We ran r2SCAN on PtPd14Bi [Amm2, #38] and found that its cell parameter a is 9.131 Å, its cell length b is 5.666 Å and its lattice parameter c is 9.593 Å.
We ran r2SCAN on Sc2NbB6 [P6/mmm] and found that its cell parameter a is 5.398 Å and its lattice parameter c is 3.440 Å.
We ran r2SCAN on Hg_Tl in TlBr [P63/mmc, #194] (substituted fraction x = 1/18) and found that its cell parameter a is 4.523 Å, its lattice parameter c is 8.273 Å, its average distance from the dopant site to its 6 nearest neighbors is 3.229 Å and its volume change per atom is -1.179 %.
We ran r2SCAN+D3(BJ) on As_S (next to 3 Pt) in ZrPt2S2Se4 [P3m1, #156] (with 25% arsenic) and found that its cell parameter a is 3.708 Å, its lattice parameter c is 16.36 Å, its average distance from the dopant site to its 3 nearest neighbors is 2.453 Å and its volume change per atom is 0.227 %.
We ran r2SCAN on Sc2Cu3Al [P63/mmc, #194] and found that its cell parameter a is 5.145 Å and its lattice parameter c is 8.071 Å.
We ran r2SCAN+rVV10 on Ge3Se2Te [P3m1, #156] and found that its cell parameter a is 4.002 Å and its lattice parameter c is 10.56 Å.
We ran rVV10 on Hf_Sb in tetradymite-type Sb2SeTe2 [R-3m, #166] (substituted fraction x = 1/14) and found that its cell parameter a is 4.321 Å, its lattice parameter c is 29.94 Å, its average distance from the dopant site to its 6 nearest neighbors is 2.848 Å and its volume change per atom is 0.310 %.
When IrSnS4 [P2/m, #10] is calculated with r2SCAN+D3(BJ), the cell parameter a is 5.033 Å, the cell length b is 3.619 Å, the lattice parameter c is 6.332 Å, the density is 6.323 g cm⁻³, the nearest-neighbor distance averaged over all atoms is 2.398 Å and the β angle of the conventional unit cell is 90.38 °.